DFT results

| Formula | Space group | System | Functional | Remark | Result |
|---|---|---|---|---|---|
| In₅PAs₂Sb₂ | No. 160 | - | GGA-PBEsol | without LO-TO splitting | highest phonon wavenumber at q = 0 (without LO–TO splitting) 294 cm⁻¹ |
| Ag₃AuSc₂ | No. 99 | - | AM05 | doubtful: it includes the strain energy of another functional's geometry | formation energy from the elements -0.45 eV per atom |
| KNaAg2C4N4 | P2/m | - | HSE | - | lowest q = 0 optical phonon frequency ν_opt (minus sign if imaginary) 24.57 cm⁻¹ |
| RuTi₃ | No. 63 | - | r²SCAN | - | electron-phonon coupling strength λ 0.552; 300 K electron mean free path 3.694 nm |
| AuKRbSb | No. 11 | - | GGA-PBEsol | - | lowest q = 0 optical phonon frequency ν_opt (minus sign if imaginary) 29.57 cm⁻¹ |
| Au₂Pt₃ | No. 164 | - | PET-MAD-S 1.6 (machine-learned potential) | - | incompressibility 187 GPa |
| AgCaN | No. 131 | - | r2SCANh | - | theoretical electronic band gap 1.16 eV |
| Hg₆S₃Se₂Te | No. 157 | - | r²SCAN | - | mean atomic volume 28.7 Å³/atom |
| tungsten trioxide | No. 113 | - | MACE-MPA-0 (machine-learned potential) | without LO-TO splitting | highest phonon wavenumber at q = 0 (without LO–TO splitting) 977 cm⁻¹ |
| ZnSc₂O₄ | No. 160 | at 12 GPa | RS-DDH | - | theoretical electronic band gap 5.17 eV |
| Ca₃AsClBr₂ | No. 123 | - | r²SCAN | without LO-TO splitting | highest phonon wavenumber at q = 0 (without LO–TO splitting) 220 cm⁻¹ |
| ZrAuGa | F-43m | - | GGA-PBEsol | without LO-TO splitting | highest phonon wavenumber at q = 0 (without LO–TO splitting) 198 cm⁻¹ |